DFT results

When a S-for-C substitution complexed with a vanadium-for-Si substitution in 4H-SiC [P6₃mc, No. 186] (4H polytype, charge +1, spin 1, on the quasi-cubic site of C and the quasi-cubic site of Si, about C3v symmetry, nucleus: C with 4 Si at 1.93 to 1.95 Å and 1 V at 2.48 Å, 2.48 Å from the atom with the most spin) is calculated with DFT-HSE06, the A(¹³C) principal value (smallest in magnitude) is -2.34 MHz, the ¹³C hyperfine principal value A2 (intermediate in magnitude) is -3.20 MHz, the A(¹³C) principal value (largest in magnitude) is -3.20 MHz and the core-polarization correction to the ¹³C Fermi-contact hyperfine coupling is -0.64 MHz. We ran DFT-HSE06 on O on C's site next to Sn on C's site in C [Fd-3m] (charge +1, spin 1/2, about Cs symmetry, nucleus: C with 4 C at 1.51 to 1.56 Å, 1.51 Å from the atom with the most spin) and found that its A(¹³C) principal value (smallest in magnitude) is -18.8 MHz, its ¹³C hyperfine principal value A2 (intermediate in magnitude) is -19.5 MHz, its A(¹³C) principal value (largest in magnitude) is -21.4 MHz and its core-polarization correction to the ¹³C Fermi-contact hyperfine coupling is 2.94 MHz.